## La8Te11S (C2)
HSE06 results
formation energy referenced to the Fddd phases of La2Te3 and La2S3: 10.04 meV/atom

## La2TeS2 (Fddd)
AM05 results
remark: doubtful: it includes the strain energy of another functional's geometry
formation energy referenced to the Fddd phases of La2Te3 and La2S3: -12.30 meV/atom